Computed values

orthorhombic GaB7N8 in No. 44, at p = 1 GPa | r2SCAN+D3(BJ) | mh* (harmonic average over directions): 0.783 m_0
monoclinic Sn3GeSi2N8 in No. 6 | GGA-PBE (remark: doubtful) | mh* (harmonic average over directions): 1.579 m_0